DFT results

[r2SCAN+rVV10] Bi1 In2 S4 in Imma, #74: formation energy per atom = -0.55 eV/atom